Simulation summary

HSE06 ΔSCF on r2SCAN+rVV10 geometries predicts that an O atom (in a molecule with no bond to the surface; bonded to H and C; donating an H bond to O) of intact adsorbed HCOOH on a-SiO2 (4.1 OH/nm²) (at a coverage of 0.69/nm²) (remark: its lab check passed, but had no case like this; one small patch, and a learned potential made the glass; the surface is metastable, as it has a lower form) has a binding energy Eb of the oxygen 1s level with respect to the vacuum level of the surface without adsorbates (calibrated to one measured line) of 540.07 eV and a ΔBE(O 1s) vs. the substrate peak of 1.90 eV.
r2SCAN+rVV10 predicts that tetragonal P42/nmc Hf0.5Zr0.5O2 with Sb substituting 12.5% of the cation sites and charge-compensating vacancies on 3.12% of the O sites (zero external stress, random alloy modelled by one Hf14Zr14Sb4O62 SQS) (remark: the tetragonal cell is distorted, and is tetragonal only on average) has a calculated density of 8.016 g/cm3 and an effective polar vibrational mode frequency of 250 cm-1.
r2SCAN predicts that interstitial Sn in monoclinic ZrO2 [P21/c] (in the lowest form on its migration path) (remark: not checked against measurements) has a relaxation volume at charge +4, Fermi level at the top of the valence band of 15.6 Å³ and a defect relaxation volume in charge state +4 at EF = E_CBM of 16.1 Å³.
one-shot HSE06 on r2SCAN+rVV10 orbitals and geometries predicts that a Pbcn HfO2 (010) slab in vacuum (2 cation layers) (indexed with a = 4.9 Å, b = 5.7 Å, c = 5.2 Å, no adsorbates) (remark: this method missed its lab check; the k-mesh can miss a band edge) has an ionization energy from the bulk VBM averaged over both surfaces of 8.62 eV.